[rev-vdW-DF2] solid W(C5H4tBu)2H2, hypothetical P-1 molecular crystal with 2 formula units in the primitive cell, packing taken from the Mo analog: mean W-C bond length = 2.300 Å, shortest intermolecular H-H contact = 2.05 Å, shortest intermolecular C-H contact = 2.78 Å, shortest intermolecular C-C contact = 3.47 Å, shortest intermolecular W-C contact = 4.25 Å